r2SCAN run on Ga4Co2La3 (space group C2/m, monoclinic) finished: mean Bader charge (La) = 1.30 e, mean Bader charge (Co) = -0.52 e, mean Bader charge (Ga) = -0.72 e
r2SCAN+rVV10 run on CdCa2Sb2 (space group Cmc21, orthorhombic) finished: mean Bader charge (Ca) = 1.41 e, mean Bader charge (Cd) = 0.10 e, mean Bader charge (Sb) = -1.46 e
r2SCAN run on CuRb2F5 (space group P4/mmm, tetragonal) finished: mean Bader charge (Rb) = 0.92 e, mean Bader charge (Cu) = 1.73 e, mean Bader charge (F) = -0.71 e
r2SCAN run on GeOSe (space group Cc) finished: mean Bader charge (Ge) = 1.77 e, mean Bader charge (O) = -1.24 e, mean Bader charge (Se) = -0.53 e
r2SCAN run on Ag3Ti2 (space group P4/nmm, tetragonal) finished: mean Bader charge (Ti) = 1.06 e, mean Bader charge (Ag) = -0.70 e
r2SCAN run on NbY6O12 (space group R-3, rhombohedral) finished: mean Bader charge (Y) = 2.24 e, mean Bader charge (Nb) = 2.89 e, mean Bader charge (O) = -1.36 e
r2SCAN run on SrInGa (space group C2/m) finished: mean Bader charge (Sr) = 1.31 e, mean Bader charge (In) = -0.59 e, mean Bader charge (Ga) = -0.72 e
r2SCAN run on Ca2YNi4Ga2 (space group C2/m) finished: mean Bader charge (Ca) = 1.29 e, mean Bader charge (Y) = 1.66 e, mean Bader charge (Ni) = -0.87 e, mean Bader charge (Ga) = -0.37 e
r2SCAN+U run on AlNiTeO6 (space group P42nm, tetragonal) finished: mean Bader charge (Ni) = 1.54 e, mean Bader charge (Al) = 2.60 e, mean Bader charge (Te) = 3.47 e, mean Bader charge (O) = -1.27 e
r2SCAN run on PbTl3Sr4 (space group I4/mmm, tetragonal) finished: mean Bader charge (Sr) = 1.31 e, mean Bader charge (Tl) = -1.23 e, mean Bader charge (Pb) = -1.55 e
r2SCAN run on V3SiN (space group Cmcm, orthorhombic) finished: mean Bader charge (V) = 1.03 e, mean Bader charge (Si) = -1.35 e, mean Bader charge (N) = -1.73 e
r2SCAN+rVV10 run on Pt5RhBa12 (space group C2/m, monoclinic) finished: mean Bader charge (Ba) = 0.87 e, mean Bader charge (Rh) = -1.78 e, mean Bader charge (Pt) = -1.73 e
r2SCAN+rVV10 run on Np2KSe6 (space group Immm, orthorhombic) finished: mean Bader charge (K) = 0.82 e, mean Bader charge (Np) = 1.83 e, mean Bader charge (Se) = -0.75 e
r2SCAN run on Sn4Pt (space group P4/nbm, tetragonal) finished: mean Bader charge (Pt) = -1.28 e, mean Bader charge (Sn) = 0.32 e
r2SCAN run on HfPtCu (space group I4mm) finished: mean Bader charge (Hf) = 1.80 e, mean Bader charge (Pt) = -1.47 e, mean Bader charge (Cu) = -0.33 e
r2SCAN run on BaMg6Zn2 (space group P4/mmm) finished: mean Bader charge (Ba) = 1.16 e, mean Bader charge (Mg) = 0.42 e, mean Bader charge (Zn) = -1.83 e
r2SCAN+rVV10 run on AcLaK2S4 (space group P2/m, monoclinic) finished: mean Bader charge (K) = 0.81 e, mean Bader charge (La) = 1.93 e, mean Bader charge (Ac) = 2.05 e, mean Bader charge (S) = -1.40 e
r2SCAN run on WFe5Pt6 (space group Cmmm) finished: mean Bader charge (W) = 1.14 e, mean Bader charge (Fe) = 0.71 e, mean Bader charge (Pt) = -0.79 e
r2SCAN+rVV10 run on C13H10BrN5O8 (space group P1) finished: mean Bader charge (C) = 0.38 e, mean Bader charge (H) = 0.21 e, mean Bader charge (O) = -0.68 e, mean Bader charge (N) = -0.33 e, mean Bader charge (Br) = 0.04 e
r2SCAN+rVV10 run on MgTi8S16 (space group P-3m1) finished: mean Bader charge (Mg) = 1.71 e, mean Bader charge (Ti) = 1.82 e, mean Bader charge (S) = -1.02 e
r2SCAN+rVV10 run on AlSrLiSb2 (space group P3m1, trigonal) finished: mean Bader charge (Li) = 0.86 e, mean Bader charge (Sr) = 1.41 e, mean Bader charge (Al) = 1.61 e, mean Bader charge (Sb) = -1.94 e
r2SCAN+rVV10 run on AgO4F (space group C2/m, monoclinic) finished: mean Bader charge (Ag) = 0.84 e, mean Bader charge (O) = -0.04 e, mean Bader charge (F) = -0.70 e
r2SCAN run on Ca2AuAl (space group Amm2) finished: mean Bader charge (Ca) = 1.35 e, mean Bader charge (Au) = -2.43 e, mean Bader charge (Al) = -0.27 e
r2SCAN+rVV10 run on spinel Cr2CuTe4 finished: mean Bader charge (Cu) = 0.23 e, mean Bader charge (Cr) = 0.98 e, mean Bader charge (Te) = -0.55 e
r2SCAN run on RuUSb (space group P-62m, hexagonal) finished: mean Bader charge (U) = 1.38 e, mean Bader charge (Ru) = -1.01 e, mean Bader charge (Sb) = -0.37 e
r2SCAN run on RhRuCa2Si2 (space group P-4m2, tetragonal) finished: mean Bader charge (Ca) = 1.35 e, mean Bader charge (Ru) = -1.03 e, mean Bader charge (Rh) = -1.11 e, mean Bader charge (Si) = -0.28 e
r2SCAN run on Zn2AuCu6 (space group C2/m, monoclinic) finished: mean Bader charge (Cu) = 0.00 e, mean Bader charge (Au) = -0.70 e, mean Bader charge (Zn) = 0.34 e
r2SCAN+rVV10 run on ThAg2Na2Se4 (space group C2/m, monoclinic) finished: mean Bader charge (Na) = 0.87 e, mean Bader charge (Ag) = 0.18 e, mean Bader charge (Th) = 2.19 e, mean Bader charge (Se) = -1.07 e
r2SCAN run on AlZnPtSc (space group F-43m, cubic) finished: mean Bader charge (Sc) = 1.55 e, mean Bader charge (Pt) = -2.55 e, mean Bader charge (Zn) = -0.41 e, mean Bader charge (Al) = 1.41 e
r2SCAN run on Cu2BaLi2P2 (space group R-3m, rhombohedral) finished: mean Bader charge (Li) = 0.86 e, mean Bader charge (Ba) = 1.28 e, mean Bader charge (Cu) = -0.06 e, mean Bader charge (P) = -1.44 e
r2SCAN run on Ti3Nb2Ir (space group Cmmm) finished: mean Bader charge (Ti) = 1.09 e, mean Bader charge (Nb) = -0.53 e, mean Bader charge (Ir) = -2.20 e
r2SCAN run on CaSeO4 (space group P6422) finished: mean Bader charge (Ca) = 1.69 e, mean Bader charge (Se) = 2.99 e, mean Bader charge (O) = -1.17 e